Calculated properties

At the HSE06 on r²SCAN geometries level, a metal with a share of the trapped electrons at interstitial H (charge -1; with two electrons trapped on metals) in reduced-density amorphous InGaZnO₄ (ρ = 5.24 g cm⁻³) (remark: such values missed their lab check; a learned potential made the glass; some sites may ionize in a larger cell; most sites include a lasting rearrangement of the glass; most sites are probably less stable than at charge +1) shows an average absolute value of e²qQ/h (C_Q) for ⁶⁷Zn at 5 such sites occupied by zinc of 25.5 MHz, a ⁶⁷Zn C_Q magnitude (min of 5 Zn sites) of 11.0 MHz, a greatest magnitude of C_Q = e²qQ/h for ⁶⁷Zn among 5 sites where the species is Zn of 42.3 MHz and a site-to-site variation in the absolute ⁶⁷Zn quadrupole coupling constant C_Q (1σ, 5 zinc sites) of 11.8 MHz.